DFT results

formula; symmetry; method; remark; formation energy [eV per atom]
monoclinic LaVAs₂Cl₂; Pm, No. 6; GGA-PBE; doubtful: it includes the strain energy of another functional's geometry; -0.9